DFT results

- Ti3S5Se (R3): rVV10 C33 44.08 GPa, C44 12.49 GPa, Poisson's ratio νH in the Hill approximation 0.237